{"compound": "amorphous Si3N4 with 4.3 NH2 and 4.3 NH per nm² versus amorphous SiO2 with 4.1 OH per nm²", "system": "initial uptake of methoxo(methyl)bis(methylcyclopentadienyl)hafnium with no inhibitor, precursor at 10 Pa", "method": "transition-state theory on optB88-vdW//r2SCAN+rVV10 (no better than guessing on published processes)", "remark": "r2SCAN+rVV10 missed its lab check on sticking probabilities; first steps on ideal surfaces, not a film's selectivity; one patch of a glass that a learned potential made; the reference surface relaxed to a lower form; the slab has a lower form; this approach missed its lab check on selectivity", "log10(R_Si₃N₄/R_SiO₂) for uptake at 150 °C": -6.7, "log10(R_Si₃N₄/R_SiO₂) for uptake at 250 °C": -7.1, "log10(R_Si₃N₄/R_SiO₂) for uptake at 350 °C": -7.3}